Within DFT-r2SCAN, Y2P4O13 [#20] is found to have a c_v at 298 K of 0.594 kJ/(kg K).
CsBrF [I4/mmm] was studied in r2SCAN+rVV10, where its c_v at 298 K equals 0.312 kJ/(kg K).
Bi2FeSnO6 [#14] was studied in r2SCAN+U, where its c_v at 298 K equals 0.303 kJ/(kg K).
Na3AgS2 [#72] was studied in DFT-r2SCAN, where its c_v at 298 K equals 0.583 kJ/(kg K).
Within DFT-r2SCAN, Zr2RuPtBi2 [#122] is found to have a c_v at 298 K of 0.160 kJ/(kg K).
Cu2WSe4 (copper tungsten selenide) [#121] was studied in r2SCAN+rVV10, where its c_v at 298 K equals 0.262 kJ/(kg K).
K2Mn3V2O8(CO3) [#176] was studied in r2SCAN+U, where its c_v at 298 K equals 0.661 kJ/(kg K).
Na8HfSb4 [Fd-3m] was studied in r2SCAN+rVV10, where its c_v at 298 K equals 0.369 kJ/(kg K).
Within DFT-r2SCAN, Sr2Pt3O8 [#166] is found to have a c_v at 298 K of 0.275 kJ/(kg K).
Zn2As2O7 [C2/c] was studied in DFT-r2SCAN, where its c_v at 298 K equals 0.515 kJ/(kg K).
Within r2SCAN+rVV10, CsErS2 [#166] is found to have a c_v at 298 K of 0.259 kJ/(kg K).
Within DFT-r2SCAN, Sr3BCNCl2 [#62] is found to have a c_v at 298 K of 0.449 kJ/(kg K).
Within DFT-r2SCAN, NaBaP3O6N3H3 [#12] is found to have a c_v at 298 K of 0.622 kJ/(kg K).
Within r2SCAN+rVV10, rock-salt SrS [Fm-3m] is found to have a c_v at 298 K of 0.394 kJ/(kg K).
Within DFT-r2SCAN, LaAgMo2O8 (silver lanthanum molybdate) [#82] is found to have a c_v at 298 K of 0.407 kJ/(kg K).
Within r2SCAN+U, NiP2O7 [#4] is found to have a c_v at 298 K of 0.660 kJ/(kg K).
Sr2ZnBiAs [#11] was studied in r2SCAN+rVV10, where its c_v at 298 K equals 0.231 kJ/(kg K).
ZnCoSi2O6 [#15] was studied in r2SCAN+U, where its c_v at 298 K equals 0.605 kJ/(kg K).
AuSiP [R3m] was studied in DFT-r2SCAN, where its c_v at 298 K equals 0.247 kJ/(kg K).
Cu2CdSiSeS3 [#8] was studied in DFT-r2SCAN, where its c_v at 298 K equals 0.404 kJ/(kg K).
Within DFT-r2SCAN, LiSrP [#194] is found to have a c_v at 298 K of 0.532 kJ/(kg K).
Within r2SCAN+rVV10, montroydite (mercury oxide) is found to have a c_v at 298 K of 0.197 kJ/(kg K).
NaMnF4 [#14] was studied in r2SCAN+U, where its c_v at 298 K equals 0.819 kJ/(kg K).
Within r2SCAN+rVV10, CsRb4K3I8 [#166] is found to have a c_v at 298 K of 0.246 kJ/(kg K).